Simulation summary

| Compound | Space group | System | Theory | Result |
|---|---|---|---|---|
| Tl5BiSe4 | C2/m | (110) surface, 8.3 Å film | HSE06 | ionisation energy 5.0 eV |
| RhPt | P4/nmm | (001) surface, 7.7 Å film | r2SCAN+SOC | workfunction 5.5 eV |